First-principles data

HSEsol predicts that NbPt9Ga2 [P4/mmm] has a density of states within about 0.4 eV of the Fermi energy of 0.339 states/eV per atom.